Crystal  Symmetry  Method  Remark  top zone-centre optical mode [cm^-1]
SnGeSi2O8  Cmm2  PET-MAD-S 1.6 (machine-learned potential)  without LO-TO splitting  891
NbZnIn2  P4/mmm  DFT-PBEsol  without LO-TO splitting  208